PdPtGe [P4/nmm] by r2SCAN (remark: the crystal is unstable) => −ΔE for reaction with S(s) 0.96 eV/atom
cementite-type Pd3P by r2SCAN => −ΔE for reaction with S(s) 0.46 eV/atom